DFT results

We ran HSE06 on Sc6MoO12 [R-3, No. 148] and found that its calculated energy band gap is 3.8 eV.
When C13H12N2O5 [P-1] is calculated with r2SCAN+rVV10 shifted to the HSE06 gap, the calculated blueshift of the absorption onset from the bandgap is 0.00 eV, the energy at which direct absorption first reaches 10 per micrometre is 2.35 eV, the α at 589 nm (direct transitions only) is 0.00 per μm and the maximum theoretical PV efficiency for a 0.5-micrometer-thick absorber (direct absorption only) is 12.1 %.